Simulation summary

Compound; Case; Method; Remark; Result
hydrogenated amorphous SiCN with 39 atomic percent hydrogen (simulated as Si36N22C28H54); reaction Si-CH3 + H2 → Si-H + CH4 of one molecule with one Si-CH3 bond, product state for one representative 1.87 Å Si–C bond, attacked Si initially coordinated by 2 N and 2 C, leaving C by 3 H and 1 Si at 107°, 111° and 115° to that bond; r²SCAN+rVV10; the glass is a bond-switching model; "Bader charge of the attacked Si 2.87 e; Bader charge of the molecule's attacking H -0.67 e"
amorphous organosilicate dielectric (SiCOH) averaging 0.67 methyl groups per silicon atom (simulated as Si27C18O45H54); reaction Si-CH3 + HBr → Si-Br + CH4 of one molecule with one Si-CH3 bond, product state for one representative 1.84 Å Si–C bond, attacked Si initially coordinated by 3 O and 1 C, leaving C by 3 H and 1 Si at 110°, 112° and 112° to that bond; r²SCAN+rVV10; the glass is a bond-switching model; "Bader charge of the attacked Si 3.14 e; Bader charge of the molecule's Br -0.70 e"